Simulation summary

With r²SCAN, we obtain for Y3GaO6 (yttrium gallium oxide) [Cmc21] an electronic permittivity by r2SCAN of 3.85. With r²SCAN, we obtain for CuAu-ordered GaAlAs2 an electronic permittivity by r2SCAN of 9.73. Calculations on LaZnSbO [P4/nmm] with r²SCAN yield an electronic permittivity by r2SCAN of 10.33. With r²SCAN, we obtain for PbGe4O9 [C2] an electronic permittivity by r2SCAN of 3.69.